## aqueous cleavage of the P-O bond of PO(OH)2-OSi(OH)3 (a cluster model of phosphosilicate glass) by F⁻, 3 further explicit waters, etchant at 1 mol/L, associative path
PBE0-D3(BJ)/SMD//B3LYP-D4 results
remark: this method missed its lab check
largest free energy barrier at 25 °C measured from the reactants or any preceding minimum: 117.7 kJ mol⁻¹
log10(k_Eyring/s⁻¹) per bond at 25 °C with 1 mol/L etchant: -7.8

## As_Ni defect 4.3 Å beneath the Al-terminated (100) surface of NiAl
BEEF-vdW on rescaled rev-vdW-DF2 geometries results
remark: the same calculation in rev-vdW-DF2 missed its lab check on pure metals; the clean slab may be magnetic
As-for-Ni substitutional energy with μ(As) = E(AsH3, gas) − (3/2)E(H2, gas) and μ(Ni) = E(FM bulk Ni) per atom: 2.07 eV